First-principles data

At the r²SCAN level, the (110) La6In2CO surface (#225) (terminated by a half layer of La, with La2In2CO beneath) shows a half the trace of the surface stress tensor (tensile positive) of 0.6 N/m.

At the r²SCAN level, a substitutional Fe impurity at the Ga site next to a substitutional F impurity at the N site in wurtzite gallium(III) nitride shows a pairing energy for (F_{N}–Fe_{Ga})^+2 formed from F_{N}^+2 + Fe_{Ga}^0 (positive if bound) of 0.07 eV and a pairing energy for (F_{N}–Fe_{Ga})^+1 formed from F_{N}^+2 + Fe_{Ga}^-1 (positive if bound) of 1.83 eV.

According to PBE0, a substitutional N impurity at the O site next to a substitutional Hf impurity at the Al site in rhombohedral LAO (#167) (remark: Hf_Al–N_O(+4) has rearranged away from the named sites; Hf_Al–N_O(+4) may not be converged) has a pairing energy for (Hf_{Al}–N_{O})^+4 formed from Hf_{Al}^+1 + N_{O}^+3 (positive if bound) of -0.63 eV.

At the DD-RSH-CAM level, a substitutional Mg impurity at the Sc site in ScInO3 (#148) shows an acceptor ionization energy (0/-1) of 1.76 eV and an Ec − ε(0/-1) of 4.17 eV.

At the r2SCAN+rVV10 level, the (10-1) AgMgSn2Te4 surface (#10) (Te-terminated, with AgSn beneath) shows a work function φ of 4.7 eV.

According to r²SCAN, the (10-11) ordered Hf0.5Zr0.5N surface (#166) (terminated by a half layer of Hf, with N beneath) has a specific surface energy of 2.3 J m-2.

According to r2SCAN+rVV10 with HSE06 band edges, a substitutional N impurity at the S site in ordered GeSe0.5S0.5 (#11) (remark: further charges may be stable) has an acceptor ionization energy (0/-1) of 0.24 eV and an Ec − ε(0/-1) of 1.30 eV.

According to HSE06, a substitutional Sr impurity at the Hf site next to a substitutional C impurity at the O site in m-hafnia (remark: the host may rearrange around C_O–Sr_Hf(+1)) has a metastable ε(+1/0) − Ev of 3.42 eV and a metastable donor ionization energy (+1/0) of 2.27 eV.

At the r2SCAN+rVV10 with HSE06 band edges level, Bi vacancy in Ba2MgBiSb (Cmc21) shows an unpaired electron count at charge +2 of 1, an unpaired electron count at charge +1 of 0.00 and an unpaired electron count at charge 0 of 1.

According to r2SCAN with HSE06 band edges, Br on Te's site in OsTe2 (Pnnm) has an unpaired electron count at charge +1 of 0.00, an unpaired electron count at charge 0 of 1 and an unpaired electron count at charge -1 of 0.00.

According to r²SCAN, C on Al's site next to Y on Al's site in alpha-Al2O3 (R-3c) has a metastable ε(-1/-2) − Ev of 5.17 eV.

At the r2SCAN+rVV10 with HSE06 band edges level, a Ca-site vacancy in ordered Sr0.25Ca0.75Te (#65) (Wyckoff position 4f (0.25, 0.25, 0.5), growth conditions most favorable for the defect) shows a formation energy (EF = Eg/2) of 0.66 eV.

At the r²SCAN level, a dilute substitutional F impurity at the N site in hexagonal ditantalum nitride (#162) (remark: with a chemical potential of -3.08 eV for the replaced atom) shows a heat of solution ΔH_sol from the pure element of -0.44 eV.

At the r2SCAN with HSE06 band edges level, Hf vacancy in Hf2ON2 (I4/mmm) (remark: further charges may be stable) shows an ε(+4/+2) − Ev of 0.33 eV, an Ec − ε(+4/+2) of 2.69 eV, an ε(+2/-3) − Ev of 1.30 eV, an Ec − ε(+2/-3) of 1.73 eV, an ε(-3/-4) − Ev of 1.65 eV and an Ec − ε(-3/-4) of 1.37 eV.

According to r2SCAN with HSE06 band edges, a substitutional N impurity at the O site in MgTeO4 (#13) (Wyckoff site 4g, x = 0.28, y = 0.4, z = 0.07) (remark: further charges may be stable) has an emission linewidth at 300 K for hole capture by the -1 charge state of 0.66 eV.

According to r2SCAN with HSE06 band edges, a substitutional Mg impurity at the Li site in Li7TaO6 (#146) (at (0, 0, 0), Wyckoff 3a) (remark: further charges may be stable) has an unpaired electron count at charge +1 of 0.00 and an unpaired electron count at charge 0 of 1.

At the HSE06 level, the (11-20) HgInPSe surface (#160) (HgInPSe-terminated, with HgInPSe beneath, from the bulk band edges) shows an E_vac − E_CBM of 5.0 eV.

At the r2SCAN+rVV10 level, CrTa2S6 (#12) shows an exfoliation energy of 20.1 meV Å⁻², an exfoliation energy per atom of 67 meV per atom, an exfoliation energy relative to a lower-energy bulk stacking of 21.5 meV Å⁻², a monolayer DOS at EF of 0.27 per eV per atom and a work function W of the 2D sheet of 5.35 eV.

At the r2SCAN with HSE06 band edges level, an O-site vacancy in Mg2ZnO3 (#164) (2d position, fractional coordinates 1/3, 2/3, 0.83) (remark: further charges may be stable) shows an emission linewidth at 300 K for hole capture by the +1 charge state of 0.64 eV.

According to r2SCAN+rVV10, the (010) Na3GeTe3 surface (#14) (Na-terminated, with Te beneath) has an outward shift δz of outer Na atoms with respect to mid-slab of -0.49 Å.

According to HSE06, the (100) potassium calcium bromide surface (#62) (terminated by 2 Br, with K beneath, from the bulk band edges) has an ionization potential (IP) of 8.1 eV.

At the HSE06 level, the (001) RbLaF4 surface (#62) (Rb-terminated, with F beneath, from the bulk band edges) shows an ionization potential (IP) of 7.9 eV.

According to r2SCAN+U, a neutral O vacancy in SrMn7O12 (Im-3) (O-rich) has a ΔEf without atomic relaxation of 3.89 eV and a ΔM_tot of 2 μB.

At the HSE06 level, HgInSI (#156) shows a computed Eg (monolayer) of 1.99 eV.

At the HSE06 level, a H interstitial in Ba5SnTe6 (#12) shows an ε(+1/-1) − Ev of 1.17 eV and an Ec − ε(+1/-1) of 1.12 eV.

According to r2SCAN+rVV10 with HSE06 band edges, a substitutional Cr impurity at the In site in ordered AgInSe1.5S0.5 (#5) has a ZPL energy for electron capture by the +1 charge state of 0.67 eV, a relaxation energy E_rel (electron capture, initial charge +1) of 0.25 eV, an average vibrational quantum for electron capture by a centre of charge +1 of 26 meV, a Huang–Rhys factor (lower bound) for electron capture in the +1 charge state of 9.6, a classical ΔEb for nonradiative electron capture at charge +1 of 0.18 eV and a PL peak position for radiative electron capture by the +1 charge state of 0.43 eV.

According to r2SCAN with HSE06 band edges, a N-site vacancy in SrBe2N2 (#140) (remark: further charges may be stable) has a ZPL energy for electron capture by the +2 charge state of 1.93 eV, a relaxation energy E_rel (electron capture, initial charge +2) of 0.75 eV, an average vibrational quantum for electron capture by a centre of charge +2 of 81 meV, a Huang–Rhys factor (lower bound) for electron capture in the +2 charge state of 9.3, a classical ΔEb for nonradiative electron capture at charge +2 of 0.47 eV and a PL peak position for radiative electron capture by the +2 charge state of 1.18 eV.

At the r2SCAN with HSE06 band edges level, N on Ga's site in Ga3AlN4 (P-43m) (in the growth that favours it most) shows a formation energy (EF = Eg/2) of 8.97 eV.

According to r²SCAN, the (103) lanthanum oxytelluride surface (#139) (O-terminated, with La2Te beneath, from the bulk band edges) has an ionization potential (IP) of 4.2 eV.

At the HSE06 level, the (110) BaLaBS4 surface (#11) (B-terminated, with a half layer of S and S beneath, from the bulk band edges) shows an E_vac − E_CBM of 3.4 eV.

According to r²SCAN, a small electron polaron in Ca2PtSnO6 (#14) has a stabilisation energy of the self-trapped state of 0.21 eV, a level depth from the CBM (E_CBM − E) of 1.04 eV and a distortion energy E_dist of 0.83 eV.

According to r2SCAN+rVV10 with HSE06 band edges, a Ba antisite on the Te site in BaTeS3 (#62) (defect formation energy minimized over growth conditions) (remark: further charges may be stable) has a formation energy (EF = Eg/2) of 2.53 eV.